Q: What does DFT-r2SCAN give for a film of crystalline NbZrC2 on HfSiO4, with 2 interfacial O atoms per nm² (remark: a learned potential made the glass; this method failed its lab check)?
A: The effective work function of the metal on the dielectric is 5.566 eV.

Task: estimate the DFT-r2SCAN result for amorphous Lu0.9Ga0.1O1.5 on GaN (remark: a learned potential made the glass).
Answer: mass density of the insulator 8.901 g/cm3 and ε_inf (insulator) 3.624

Task: estimate the r2SCAN with HSE06 band edges result for AuGa2 on AlN(0001) (remark: this method failed its lab check).
Answer: n-type Schottky barrier 2.32 eV and p-type Schottky barrier 3.29 eV

Task: estimate the r2SCAN+rVV10 with HSE06 band edges result for Pnma BaCu2S2(100) on C2/m As2Te3(100).
Answer: barrier height for holes going from the film to the substrate 0.06 eV and barrier height for electrons going from the substrate to the film 1.43 eV

Task: estimate the r2SCAN+rVV10 result for a bilayer of Ta2PdTe6.
Answer: out-of-plane interlayer stiffness 52.9 GPa/nm, tangential stiffness 21.4 GPa/nm and interlayer distance between facing atomic planes 2.614 Å

Q: What does r2SCAN with HSE06 band edges give for an Y2In contact on c-BN(001) (remark: this method failed its lab check)?
A: The n-type Schottky barrier is 3.28 eV and the p-type Schottky barrier is 2.51 eV.

Q: What does r2SCAN+rVV10 give for Pb(111) bonded to HfO2(111) (baddeleyite type) (remark: this method failed a lab check: a work of adhesion's change between two substrates)?
A: The work of separation is 0.44 J m-2, the effective work of adhesion min(W_sep, 2γ_metal) is 0.44 J m-2 and the contact angle (CA) is 93 degrees.

Q: What does r2SCAN+rVV10 give for Mo(110) on SnO2(100) (rutile structure) (remark: the interface didn't stay intact; this method failed a lab check: a work of adhesion's change between two substrates)?
A: The work of separation is 3.63 J m-2, the effective work of adhesion min(W_sep, 2γ_metal) is 3.63 J m-2 and the contact angle (CA) is 86 degrees.